DFT results

Au3In6Sr2 (P-62m, no. 189)
functional: r²SCAN
mass per unit volume: 8.46 g/cm3
formation energy with respect to competing phases: 15 meV/atom
atomisation energy per atom: 3.12 eV/atom
D(E_F): 0.33 per eV per atom

orthorhombic germanium selenide
functional: optB86b-vdW
mass per unit volume: 5.42 g/cm3
formation energy with respect to competing phases: 6 meV/atom
experiment: density = 5.6 g/cm³

La7Ga16HfO36 (P1)
functional: r²SCAN
mass per unit volume: 6.11 g/cm3
formation energy with respect to competing phases: 80 meV/atom
atomisation energy per atom: 5.62 eV/atom

Zr3PbC (Cmcm)
functional: r²SCAN
mass per unit volume: 8.39 g/cm3
formation energy with respect to competing phases: -37 meV/atom
atomisation energy per atom: 6.18 eV/atom
D(E_F): 0.45 per eV per atom

B2HfNb (Amm2, no. 38)
functional: r²SCAN
mass per unit volume: 10.03 g/cm3
formation energy with respect to competing phases: 8 meV/atom
atomisation energy per atom: 7.12 eV/atom
D(E_F): 0.33 per eV per atom

Hf2O7Sr3 (Pbcn, no. 60)
functional: r²SCAN+rVV10
mass per unit volume: 7.01 g/cm3
formation energy with respect to competing phases: 10 meV/atom
atomisation energy per atom: 6.85 eV/atom

Bi2GeO5 (Cmc2_1, no. 36)
functional: r²SCAN+D4
mass per unit volume: 8.20 g/cm3
formation energy with respect to competing phases: 3 meV/atom

ScNb2B6 (P6/mmm)
functional: r²SCAN+rVV10
mass per unit volume: 5.85 g/cm3
formation energy with respect to competing phases: 1 meV/atom
atomisation energy per atom: 7.09 eV/atom
D(E_F): 0.21 per eV per atom